* Li5AgS4 (C2/m): PBEsol volume 19 Å³ per atom